First-principles data

* diamond-cubic germanium, (N_Ge + F_i) complex, at the experimental lattice parameters, q = 0, point group C1, nearly Cs: HSE (remark: the structure may be metastable in r2SCAN) N–Ge separation averaged over 3 neighbours of the defect's nitrogen atom (64-site supercell, single-k-point sampling) 1.935 Å, defect bond length d_F-Ge from a single-k-point calculation in the 64-site supercell 1.781 Å